## Nb2ZrC2 [Immm, orthorhombic], (0 0 1)-oriented surface
r2SCAN results
work function φ: 2.56 eV

## Lu3Se2S2 [C2/m, monoclinic], (1 0 1)-oriented surface
r2SCAN+rVV10 results
work function φ: 3.24 eV

## PdSmSb2 [P4/nmm, tetragonal], (1 0 3)-oriented surface
r2SCAN results
work function φ: 4.16 eV

## GaMn3Cr2 [P-3m1, trigonal], (11-20)-oriented surface
r2SCAN results
work function φ: 4.43 eV

## Cd3NaO4 [Cmmm, orthorhombic], (2 0 1)-oriented surface
r2SCAN results
work function φ: 5.10 eV

## D022 Al3Nb, (1 0 1)-oriented surface
r2SCAN results
work function φ: 4.44 eV

## W2VTi [Immm, orthorhombic], (1 0 0)-oriented surface
r2SCAN results
work function φ: 3.93 eV

## rocksalt SnSe, (3 1 1)-oriented surface
r2SCAN+rVV10 results
work function φ: 4.03 eV
experiment: SnSe (Pnma): work function 3.9 eV

## Pd9Mn2Ta [I4/mmm, tetragonal], (1 1 6)-oriented surface
r2SCAN results
work function φ: 4.76 eV

## Tb2Al [Pnma], (103) surface
r2SCAN results
work function φ: 3.16 eV

## Co2FeB [Pnma, orthorhombic], (0 1 1)-oriented surface
r2SCAN results
work function φ: 4.45 eV

## Cd3Ni2Dy2 [Cmmm, orthorhombic], (1 3 1)-oriented surface, no spin
r2SCAN results
work function φ: 3.58 eV

## ScYB4 [P6/mmm, hexagonal], (0001)-oriented surface
r2SCAN results
work function φ: 3.22 eV

## Co3GdB2 [P6/mmm, hexagonal], (10-11)-oriented surface
r2SCAN results
work function φ: 3.84 eV

## TcTiB2 [Pnma, orthorhombic], (1 0 0)-oriented surface
r2SCAN results
work function φ: 3.59 eV

## MnU [Fd-3m, cubic], (1 1 1)-oriented surface
r2SCAN results
work function φ: 4.15 eV

## CuNbSi [Pnma, orthorhombic], (0 1 3)-oriented surface
r2SCAN results
work function φ: 4.44 eV

## Al4Mn [I4/m, tetragonal], (2 3 1)-oriented surface
r2SCAN results
work function φ: 4.14 eV

## Mo2Pr3N6 [I4/mmm, tetragonal], (1 0 1)-oriented surface
r2SCAN results
work function φ: 3.17 eV

## Al8W3 [C2/m, monoclinic], (1 1 2)-oriented surface
r2SCAN results
work function φ: 4.37 eV

## GaCo4Fe7 [P-1, triclinic], (1 2 -1)-oriented surface
r2SCAN results
work function φ: 4.82 eV

## In2NiCa [Cmcm, orthorhombic], (0 4 1)-oriented surface, no spin
r2SCAN results
work function φ: 3.49 eV

## IrZr4 [I4/m, tetragonal], (2 1 0)-oriented surface
r2SCAN results
work function φ: 3.97 eV

## OsTi5 [C2/m, monoclinic], (3 0 -1)-oriented surface
r2SCAN results
work function φ: 3.49 eV